Computed values

Q: What does r2SCAN meta-GGA give for the UCoAl (11$\bar{2}$1) surface in No. 189 (remark: on the UCo side of (11−21), O next to U, H to Co and U)?
A: The energy of H2O's fragments side by side in r2SCAN is -2.05 eV.

Q: What does r2SCAN meta-GGA give for the La$_3$Ru$_8$B$_6$ (010) surface in No. 69 (remark: on the La3Ru2 side of (010), O next to La and Ru, H to Ru)?
A: The energy of H2O's fragments side by side in r2SCAN is -2.99 eV.

Task: estimate the r2SCAN meta-GGA result for the BaPdGa$_2$Ge (103) surface in No. 107 (remark: on the Ga side of (103), O next to Ba and Pd, H to Ga and Pd).
Answer: energy of H2O's fragments side by side in r2SCAN -1.57 eV

Q: What does r2SCAN meta-GGA give for the Hf$_2$CN (10$\bar{1}$4) surface in No. 166 (remark: on (10−14), O next to Hf, H to C)?
A: The energy of H2O's fragments side by side in r2SCAN is -1.36 eV.

Task: estimate the r2SCAN meta-GGA result for the CaZr$_2$Rh$_3$ (001) surface in No. 123 (remark: on (001), O next to Ca, H to Rh).
Answer: energy of H2O's fragments side by side in r2SCAN -2.56 eV

Q: What does r2SCAN meta-GGA give for the ZrHg$_3$ (100) surface in No. 221 (remark: on (100), next to Zr)?
A: The energy of H2O's fragments side by side in r2SCAN is -1.77 eV.

Task: estimate the r2SCAN meta-GGA result for the (10-11) surface of HfZr in P-6m2 (remark: on the Hf side of (10−11), next to Hf and Zr).
Answer: energy of H2O's fragments side by side in r2SCAN -3.54 eV

Task: estimate the r2SCAN meta-GGA result for the (11-2) surface of Rh7Sn3 in C2/m (remark: on (11−2), O next to Rh and Sn, H to Rh).
Answer: energy of H2O's fragments side by side in r2SCAN 0.15 eV

Q: What does r2SCAN meta-GGA give for the (001) surface of Cu2NiO3 in Pmmn (remark: on (001), O next to Ni, H to O)?
A: The energy of H2O's fragments side by side in r2SCAN is -0.41 eV.

Q: What does r2SCAN meta-GGA give for the Cu$_3$Ag$_2$ (121) surface in No. 83 (remark: on (121), next to Ag and Cu)?
A: The energy of H2O's fragments side by side in r2SCAN is -0.14 eV.

Task: estimate the r2SCAN meta-GGA result for the (20-1) surface of Zr5As2Te4 in C2/m (remark: on (20−1), next to Zr).
Answer: energy of H2O's fragments side by side in r2SCAN -0.55 eV

Q: What does r2SCAN meta-GGA give for the (001) surface of Hf4ZrN5 in I4/m (remark: on (001), O next to Hf, H to N)?
A: The energy of H2O's fragments side by side in r2SCAN is -0.98 eV.

Task: estimate the r2SCAN meta-GGA result for the (11-1) surface of NiPtGe2 in P21/m (remark: on (11−1), O next to Ge and Ni, H to Pt).
Answer: energy of H2O's fragments side by side in r2SCAN -0.10 eV

Q: What does r2SCAN meta-GGA give for the (10-10) surface of Ti2SiC in P63/mmc (remark: on (10−10), O next to Ti, H to C)?
A: The energy of H2O's fragments side by side in r2SCAN is -1.42 eV.

Q: What does r2SCAN meta-GGA give for the Hf$_2$Ti$_2$N$_3$ (31$\bar{1}$) surface in No. 12 (remark: on (31−1), O next to Hf, H to Hf and Ti)?
A: The energy of H2O's fragments side by side in r2SCAN is -2.19 eV.

Task: estimate the r2SCAN meta-GGA result for the Li$_5$Ga$_4$ (0001) surface in No. 164 (remark: on (0001), O next to Li, H to Ga).
Answer: energy of H2O's fragments side by side in r2SCAN -1.79 eV

Task: estimate the r2SCAN meta-GGA result for the Ti$_2$TaMo$_2$ (001) surface in No. 139 (remark: on (001), O next to Ti, H to Mo and Ti).
Answer: energy of H2O's fragments side by side in r2SCAN -2.69 eV

Task: estimate the r2SCAN meta-GGA result for the (001) surface of Co5Ga6 in Immm (remark: on (001), O next to Co and Ga, H to Co).
Answer: energy of H2O's fragments side by side in r2SCAN -0.29 eV

Q: What does r2SCAN meta-GGA give for the (001) surface of ZrTa3B4 in Pmm2 (remark: on the Ta side of (001), next to Ta)?
A: The energy of H2O's fragments side by side in r2SCAN is -3.44 eV.

Task: estimate the r2SCAN meta-GGA result for the (211) surface of Hf4NiSi in P4/mcc (remark: on (211), O next to Hf, H to Hf and Ni).
Answer: energy of H2O's fragments side by side in r2SCAN -3.39 eV

Q: What does r2SCAN meta-GGA give for tetragonal Cu4TmGe2 (211) in #136 (remark: on (211), O next to Cu and Tm, H to Ge and Tm)?
A: The energy of H2O's fragments side by side in r2SCAN is -1.34 eV.

Task: estimate the r2SCAN meta-GGA result for the ordered FeGa$_{0.5}$Al$_{0.5}$ (011) surface in No. 47 (remark: on the first side of (011), next to Al and Fe).
Answer: energy of H2O's fragments side by side in r2SCAN -1.22 eV

Task: estimate the r2SCAN meta-GGA result for the (101) surface of L10 NiPt in P4/mmm (remark: on (101), O next to Ni and Pt, H to Pt).
Answer: energy of H2O's fragments side by side in r2SCAN -0.41 eV

Q: What does r2SCAN meta-GGA give for the Zr$_4$Cu$_3$ (110) surface in No. 139 (remark: on (110), next to Zr)?
A: The energy of H2O's fragments side by side in r2SCAN is -3.56 eV.

Task: estimate the r2SCAN meta-GGA result for the (131) surface of Ti4Ta2C5 in C2/m (remark: on (131), O next to Ta and Ti, H to C).
Answer: energy of H2O's fragments side by side in r2SCAN -1.43 eV

Q: What does r2SCAN meta-GGA give for the TiWB (010) surface in No. 63 (remark: on the Ti side of (010), next to Ti)?
A: The energy of H2O's fragments side by side in r2SCAN is -2.90 eV.

Q: What does r2SCAN meta-GGA give for the HfNbC$_2$ (10$\bar{1}$4) surface in No. 166 (remark: on (10−14), O next to Hf, H to C)?
A: The energy of H2O's fragments side by side in r2SCAN is -1.06 eV.

Q: What does r2SCAN meta-GGA give for the Cu15Si4-type Li$_{15}$Ge$_4$ (110) surface (remark: on the second side of (110), O next to Li, H to Ge)?
A: The energy of H2O's fragments side by side in r2SCAN is -2.45 eV.

Q: What does r2SCAN meta-GGA give for the V$_4$W$_3$Al (0001) surface in No. 160 (remark: on the V side of (0001), O next to V, H to V and W)?
A: The energy of H2O's fragments side by side in r2SCAN is -2.56 eV.

Task: estimate the r2SCAN meta-GGA result for the HfZrIr (111) surface in No. 69 (remark: on (111), O next to Zr, H to Hf and Ir).
Answer: energy of H2O's fragments side by side in r2SCAN -2.34 eV

Task: estimate the r2SCAN meta-GGA result for the (111) surface of UNi4Pt in F-43m (remark: on the Pt side of (111), O next to Ni and U, H to Ni and Pt).
Answer: energy of H2O's fragments side by side in r2SCAN -1.55 eV

Task: estimate the r2SCAN meta-GGA result for the MnZn (110) surface in No. 227 (remark: on (110), O next to Mn, H to Mn and Zn).
Answer: energy of H2O's fragments side by side in r2SCAN -1.13 eV